{"formula": "sp-BeP2N4", "xc": "DFT-HSE06", "calculated smallest valence-to-conduction band separation at the same k-point [eV]": 5.31, "theoretical density [g cm⁻³]": 4.04, "energy above the convex hull of competing phases [meV per atom]": 228}
{"formula": "K3BaMgPt", "sg": "P4/nmm", "xc": "DFT-r2SCAN", "magnetic moment per atom [Bohr magnetons per atom]": 0.0}